Calculated properties

## berlinite (AlPO4) [P3121], -2.4% biaxial strain in the (11-20) plane
PBE0@PBE results
theoretical smallest direct gap: 8.705 eV